Simulation summary

| compound | space group | case | theory | remark | highest-frequency Γ mode without LO–TO splitting [1/cm] |
|---|---|---|---|---|---|
| ZrTiNi | P4/nmm | on the lattice of ZrTiPd | PET-OMat-S (machine-learned potential) | doubtful: it relaxed to a cell whose proportions differ from the given one's by over 8%; without LO-TO splitting | 234 |
| Mg2BiSbO6 | No. 148 | - | r2SCAN+D3(BJ) | without LO-TO splitting | 671 |
| cubic VFeSb | - | external pressure of 2.5 GPa | DFT (r2SCAN) | doubtful; without LO-TO splitting | 289 |
| SrCu2SiSe4 | I-42m | on the lattice of CaCu2SiSe4 | DFT (r2SCAN) | without LO-TO splitting | 433 |